DFT results

- diamond cubic Si (space group Fd-3m), Bi on Si's site next to Te on Si's site, charge 0, spin 1/2, about C3v symmetry, nucleus: Si with 4 Si at 2.35 to 2.36 Å, 3.87 Å from the atom with the most spin, mean of 3 alike: PBEsol on HSE06 geometries (remark: probably depends on the cell's size; the isotropic part lacks core polarization) isotropic hyperfine constant a(²⁹Si) -4.74 MHz, A_dip(²⁹Si) (A∥ = A_iso + 2A_dip) -0.67 MHz
- 4H-SiC (space group P63mc), (Be_Si + S_C) complex, 4H polytype, charge +1, spin 1/2, on the hexagonal site of Si and the quasi-cubic site of C, about C1 symmetry, nucleus: Si with 4 C at 1.87 to 1.89 Å, 1.87 Å from the atom with the most spin, the lower in isotropic coupling's size of 2 such: r2SCAN on HSE06 geometries (remark: the isotropic part lacks core polarization) isotropic hyperfine constant a(²⁹Si) 21.1 MHz, A_dip(²⁹Si) (A∥ = A_iso + 2A_dip) 0.53 MHz